Simulation summary

Q: What does rev-vdW-DF2 give for the reaction Ti(CH3CH(CH3)O)3* → Ti(CH3CH(CH3)O)2* + CH3CH(CH3)O* on N/Ti-terminated TiN(100)?
A: The length of the breaking Ti-O bond in the transition state is 3.27 Å, the magnitude of the imaginary vibrational wavenumber at the saddle point, slab kept rigid is 74 cm⁻¹, the total net Bader charge of the adsorbed species in the TS geometry is -0.73 e and the ΔZPE‡ (forward) is -0.04 eV.